Simulation summary

crystal  symmetry  functional  remark  heat of formation [eV/atom]
Hf2Ti4PdSb  Pm  r2SCAN meta-GGA  -  -0.3
MgCu2SiS4  I-42m  DFT-LDA  doubtful: it includes the strain energy of another functional's geometry  -0.8
LiH3SO  C2/m  r²SCAN+D3(BJ)  -  -0.9
ordered Sn0.125Ge0.625Si0.25  I-4  revTPSS  doubtful: it includes the strain energy of another functional's geometry  0.0
Al6P5As  C222  MS1  doubtful: it includes the strain energy of another functional's geometry  -0.7
Nb4Ir4Ga2BiSb  I-4  MS0  doubtful: it includes the strain energy of another functional's geometry  -0.6
HfWS4  P2_1  DFT-LDA  doubtful: it includes the strain energy of another functional's geometry  -1.0
Y3MnAl3Si2  P-62m  SevenNet-0 (machine-learned potential)  -  -0.6